{"compound": "PbSe", "space_group": "R-3, No. 148", "experiment": "PbSe (rocksalt, Fm-3m): smallest direct gap = 0.29 eV (300 K, direct)", "method": "HSE06", "calculated least direct gap [eV]": 1.75}